| compound | symmetry | functional | result |
|---|---|---|---|
| Y4Rh2In5 | P2/m | r²SCAN | interband ε_2 at 3 eV 12; interband ε_2 at 5 eV 7.3 |
| Ta5Cu4Ge4 | I4/m | r²SCAN | interband ε_2 at 0.5 eV 44; interband ε_2 at 0.75 eV 44; interband ε_2 at 1 eV 36; interband ε_2 at 1.25 eV 32; interband ε_2 at 1.5 eV 28; interband ε_2 at 2 eV 20 |
| CaNi2Al3 | P6/mmm | r²SCAN | interband ε_2 at 0.5 eV 82; interband ε_2 at 0.75 eV 44; interband ε_2 at 1 eV 19; interband ε_2 at 1.25 eV 10; interband ε_2 at 1.5 eV 8.4; interband ε_2 at 2 eV 13 |
| Ni8Al2Sn | C2/m | r²SCAN | interband ε_2 at 0.5 eV 80; interband ε_2 at 0.75 eV 52; interband ε_2 at 1 eV 40; interband ε_2 at 1.25 eV 32; interband ε_2 at 1.5 eV 24; interband ε_2 at 2 eV 16 |
| BaPt2Sn2 | P21/m | r²SCAN | interband ε_2 at 3 eV 6.6; interband ε_2 at 5 eV 6.9 |
| Ti6VIn | R-3m | r²SCAN | interband ε_2 at 3 eV 17; interband ε_2 at 5 eV 6.8 |
| SrCu4Al2 | I4/mcm | r²SCAN | interband ε_2 at 0.5 eV 78; interband ε_2 at 0.75 eV 43; interband ε_2 at 1 eV 29; interband ε_2 at 1.25 eV 16; interband ε_2 at 1.5 eV 11; interband ε_2 at 2 eV 8.1 |
| InGe6Se8 | R-3 | r2SCAN+rVV10 | interband ε_2 at 0.5 eV 8.9; interband ε_2 at 0.75 eV 1.4; interband ε_2 at 1 eV 2.6; interband ε_2 at 1.25 eV 3.0; interband ε_2 at 1.5 eV 2.7; interband ε_2 at 2 eV 8.4 |
| La2Pt4Zn3Ga | P-4m2 | r²SCAN | interband ε_2 at 0.5 eV 91; interband ε_2 at 0.75 eV 65; interband ε_2 at 1 eV 47; interband ε_2 at 1.25 eV 27; interband ε_2 at 1.5 eV 17; interband ε_2 at 2 eV 12 |
| YTi4N6 | Cmcm | r²SCAN | interband ε_2 at 0.5 eV 10; interband ε_2 at 0.75 eV 16; interband ε_2 at 1 eV 9.9; interband ε_2 at 1.25 eV 4.5; interband ε_2 at 1.5 eV 2.0; interband ε_2 at 2 eV 2.3 |
| CaAg6Al4 | P-6m2 | r²SCAN | interband ε_2 at 3 eV 7.7; interband ε_2 at 5 eV 4.4 |
| ordered TiTe1.5Se0.5 | Pm | r2SCAN+rVV10 | interband ε_2 at 0.5 eV 9.0; interband ε_2 at 0.75 eV 27; interband ε_2 at 1 eV 26; interband ε_2 at 1.25 eV 26; interband ε_2 at 1.5 eV 13; interband ε_2 at 2 eV 7.3 |